| Compound | Symmetry | System | Functional | Remark | Result |
|---|---|---|---|---|---|
| rhombohedral Al2GaScO6 | R3, rhombohedral | Ge at the Ga position (Ge(Ga)), 1-in-4 replacement | DFT (PBEsol) | - | cell length a 5.003 Å; unit-cell parameter c 13.22 Å; average distance from the dopant site to its 6 nearest neighbors 2.076 Å; change in cell volume per atom 0.789 % |
| monoclinic Ga4In2Se3S3 | Cm, monoclinic | - | PET-OMat-S+D3(BJ) (machine-learned potential) | - | formation energy -0.6 eV/atom |
| rhombohedral Ni3FeLi2O8 | R-3m, rhombohedral | - | DFT (PBEsol) | doubtful | formation energy -1.3 eV/atom |
| Ga3Sb2P | Imm2 | (010) surface, 18.7 Å film | r2SCAN+D3(BJ) | - | conduction band minimum below the vacuum level 4.2 eV |
| zircon-type ThGeO4 | - | - | DFT (PBEsol) | - | formation energy -2.8 eV/atom |
| CaSi2 | - | film with its surfaces parallel to the (11-20) planes, ~8 Å thick, outermost Ca replaced by Mg | DFT (PBEsol) | - | density of electronic states g(E) within roughly 0.2 eV on either side of the Fermi level 0.299 states/eV per atom |
| cubic Ga2RhRu | Fm-3m, cubic | - | WC | doubtful: it includes the strain energy of another functional's geometry | formation energy -0.6 eV/atom |
| Cu6As2P3Br3 | R3 | neutral Br-on-As antisite (site 2 of 2), 28-atom cell, from the pure elements | DFT (PBE) | - | defect formation enthalpy ΔH_f 0.6 eV |